Calculated properties

Within r2SCAN+rVV10, the band of the C-O stretch of O bonded to C and Hf (mixed with the rock of CH3 bonded to C; the higher in wavenumber of 2 such; one mode per cell) at the reacting site after the step O-HfCl3* + iPrOH → O-HfCl2(OiPr)* + HCl (earlier: HfCl4 binds at O-H and loses Cl as HCl) on α-cristobalite SiO2(101) with a single-silanol density of 4.9 nm⁻² (1.6 nm² cell) (remark: the product may have lower forms) is found to have an average bond length for the stretching mode of 1.421 Å, a Cartesian force constant of the bonded pair projected onto the bond axis of 16.0 eV/Å² and a contribution of the assigned motion to the band of 52 %.